With r²SCAN+rVV10, we obtain for a Pca2_1 ZrO2 (001) slab in vacuum (8 cation layers) (spontaneous polarization along c, positive termination gains 1 F⁻ and negative termination has 1 O swapped for F, both per 27 Å²) (remark: not checked against measurements) a bulk-normalized polar displacement at the slab center (component along the bulk polarization) of 109 %, a magnitude of the in-plane cation–anion polar displacement at the film center of 0.005 angstrom and a cation off-centering with respect to the anion sublattice in the middle of the film, toward the positive face of 0.316 angstrom. With r²SCAN+rVV10, we obtain for a Pca2_1 HfO2 (111) slab in vacuum (5 cation layers) (spontaneous polarization along c, positive termination gains 1 F⁻ and negative termination has 1 O swapped for F, both per 45 Å²) (remark: not checked against measurements) a bulk-normalized polar displacement at the slab center (component along the bulk polarization) of 102 %, a magnitude of the in-plane cation–anion polar displacement at the film center of 0.232 angstrom and a cation off-centering with respect to the anion sublattice in the middle of the film, toward the positive face of 0.180 angstrom.